V_O with added Cl near the a-SiO2/a-InGaZnO4 interface (distance from interface 1 into the amorphous InGaZnO4: 0.8 Å) was studied in DFT (r2SCAN) (remark: one site in one model; a lower structure may be missing; not checked against measurements), where its passivation reaction energy (negative if exothermic) exchanging atoms with Cl2 molecules (Fermi level at mid-gap of amorphous InGaZnO4) equals -1.31 eV and its passivation reaction energy (negative if exothermic) from HCl, releasing 1/2 H2 (Fermi level at mid-gap of amorphous InGaZnO4) equals -0.34 eV.